DFT results

Fe3Ga3Si2 [P-1], (10-1) surface by RPBE -> RPBE adsorption energy of O -0.52 eV, RPBE adsorption energy of N 0.23 eV, RPBE adsorption energy of N relative to that of O 0.745 eV
TiErSb [I4/mmm], (001)-oriented surface by RPBE -> RPBE adsorption energy of O -1.597 eV
Pd<sub>2</sub>Mg [Pnma] by RPBE -> RPBE adsorption energy of O 0.48 eV, E<sub>ads</sub> of CO (RPBE) -1.44 eV, E<sub>ads</sub>(O) − E<sub>ads</sub>(CO) (RPBE) 1.918 eV
lautite (CuAsS), (100)-oriented surface by RPBE -> RPBE adsorption energy of O 1.51 eV, E<sub>ads</sub> of OH (RPBE) 1.10 eV, E<sub>ads</sub>(O) − E<sub>ads</sub>(OH) (RPBE) 0.42 eV